* Sc2Co3Ru (R-3m): r2SCAN states at the Fermi level per eV per atom of its element (Sc 3d) 0.34, states at the Fermi level per eV per atom of its element (Co 3d) 0.87, states at the Fermi level per eV per atom of its element (Ru 4d) 0.46
* C14H12Ag2N2O4 (C2/c): r2SCAN+rVV10 field gradient Vzz (Ag) 15.6 ×10²¹ V/m², field gradient's asymmetry (Ag) 0.66, field gradient Vzz (N) -7.95 ×10²¹ V/m², field gradient's asymmetry (N) 0.39, quadrupole coupling size (N) 3.93 MHz, highest NQR line (N) 3.33 MHz